Computed values

Within r²SCAN, tetragonal Ta$_{4}$Rh$_{5}$In in P4/mmm is found to have an In-site V$_{zz}$ of -3.10 ×10²¹ V/m², an asymmetry parameter η of the In EFG tensor of 0.00, an absolute value of the nuclear quadrupole coupling constant of indium of 57.9 MHz and a highest pure quadrupole resonance frequency of indium of 9.66 MHz.
orthorhombic Ta$_{3}$Mo$_{2}$Rh in Cmmm was studied in r²SCAN, where its mean Ta Bader volume equals 14.8 Å^3, its mean Mo Bader volume equals 17.4 Å^3 and its mean Rh Bader volume equals 19.0 Å^3.
Within r²SCAN, monoclinic La$_{3}$Co$_{4}$Zn$_{2}$ in C2/m is found to have an E$_{f}$ of -0.07 eV atom⁻¹.
Within r2SCAN+U, tetragonal CrPaSi$_{2}$O$_{8}$ in I$\bar{4}$m2 is found to have a magnetic moment per atom of 0.00 μB per atom.
Within r2SCAN+rVV10, cubic Rb$_{3}$NbSe$_{4}$ in I$\bar{4}$3m is found to have an E$_{f}$ of -1.29 eV atom⁻¹.
monoclinic Sc$_{2}$CoGa$_{2}$ in C2/m was studied in r²SCAN, where its ρ × λ (worst axis) equals 65.1 ×10⁻¹⁶ Ω m².
TaMnGa in Imma was studied in r²SCAN, where its ω$_{p}$ equals 1.97 eV, its root mean square (RMS) electron velocity on the Fermi surface equals 2.69 ×10⁵ m/s, its ρ·λ equals 36.9 ×10⁻¹⁶ Ω m², its lowest Drude plasma frequency equals 1.58 eV, its highest plasma frequency ω$_{p}$ in any direction equals 2.55 eV and its product of resistivity and electron mean free path along the most favourable axis equals 22.4 ×10⁻¹⁶ Ω m².
Within r²SCAN, Nb14ZnSn in P4/mmm is found to have a ρ × λ (worst axis) of 10.2 ×10⁻¹⁶ Ω m².